Simulation summary

| Formula | Space group | Functional | Remark | Enthalpy of mixing ΔH_mix with respect to pure P3121 tellurium and P3121 selenium [meV atom⁻¹] |
|---|---|---|---|---|
| Te₄Se₅ | P1 | PBE | doubtful: the cell and its end members may not have kept one structure | -12.54 |
| TeSe₂ | P1 | AM05 | doubtful: it includes the strain energy of another functional's geometry | -15.64 |
| Te₂Se | P1 | r2SCAN | doubtful: it includes the strain energy of another functional's geometry | -17.95 |